{"formula": "ZrPbK2S4", "sg": "P2/m", "xc": "r²SCAN+rVV10", "energy above hull [meV/atom]": 7, "cohesive energy [eV/atom]": 4.37, "density [g/cm³]": 4.11, "formation energy with spin-orbit coupling [eV/atom]": -1.435}
{"formula": "Rh2Sc7S2", "sg": "Imm2", "xc": "r2SCAN", "volume [Å³/atom]": 19}
{"formula": "TaZr3Hf3N8", "sg": "R-3m", "xc": "r2SCAN", "unscreened plasma energy of free electrons [eV]": 4.98, "lowest plasmon [eV]": 2.52, "width of clear window above plasmon [eV]": 0.21, "plasmonic quality −ε1/ε2 at 633 nm": 2.8, "sunlight absorbed by an opaque piece [%]": 31, "daylight through a 10 nm film [%]": 79}
{"formula": "cesium heptafluoroxenate", "sg": "P213", "xc": "r2SCAN", "volume [Å³/atom]": 17}